DFT results

Q: What does r2SCAN give for RhIr2O6 (P321)?
A: The saturation magnetization is 0.18 T and the spin polarisation at the Fermi level is 6 %.

Task: estimate the r2SCAN result for tetragonal Ba2SbO2Se2 (I4/mmm).
Answer: average partial charge on barium by Bader partitioning 1.49 e, average partial charge on antimony by Bader partitioning 1.85 e, average partial charge on oxygen by Bader partitioning -1.31 e and average partial charge on selenium by Bader partitioning -1.10 e

Task: estimate the HSE06 result for monoclinic Sr5Ca3MnFe7O24 (Cm).
Answer: theoretical band gap 0.00 eV

Q: What does r²SCAN+rVV10 give for monoclinic Na(NH3)2Br (C2/c)?
A: The m_e* (⊥ bc) is 0.41 mₑ, the m_e*[010] is 0.42 mₑ and the electron effective mass along [001] is 0.48 mₑ.